compound  system  theory  remark  energy relative to bulk rutile (P42/mnm) and isolated H2O at 0 K [meV per cation]  bulk energy difference ΔE (parent crystal minus P42/mnm rutile) [meV per cation]
self-supporting (110)-cut sheet of tetragonal anatase (I41/amd) TiO2 made up of 12 layers of cations  3 H2O adsorbed on each surface per 25 Å² cell  LDA on r2SCAN+rVV10 geometries  not checked against measurements; these methods wrongly put other TiO2 phases below rutile  -368.8  -35.8